- As2 Cu1 Se1 [#156]: r2SCAN+D3(BJ) heat of formation -0.06 eV per atom
- La-Au-Al compound La₂Au₆Al [#164], (11-20) surface plane, t_film = 6.3 Å: HSE06 calculated bandgap energy 0.00 eV